Calculated properties

When MgCd$_{3}$S$_{4}$ in P$\bar{4}$3m ((001) plane strained biaxially by -2.4%, remaining dimensions unchanged) is calculated with MS2, the strain energy per atom is 13.23 meV/atom and the average in-plane stress (σ$_{xx}$ + σ$_{yy}$)/2 (tensile > 0) is -3.517 GPa.
When NaTl$_{2}$TaO$_{4}$ in Cm is calculated with TPSS (remark: doubtful: it includes the strain energy of another functional's geometry), the formation energy from the elements is -1.81 eV/atom.